{"formula": "gaseous PCl2Br⁻", "case": "doublet, anion of: bromodichlorophosphine", "xc": "ωB97X-D3(BJ)", "ZPE [eV]": 0.078}
{"formula": "Zn/Si co-doped zinc-blende GaN (16.7% Zn and 16.7% Si, as fractions of cation sites)", "case": "zero external stress, random alloy modelled by one Ga32Zn8Si8N48 SQS", "xc": "r2SCAN+rVV10", "effective coordination number around N": 3.7, "mean bond distance of N to its bonded neighbours [angstrom]": 1.901}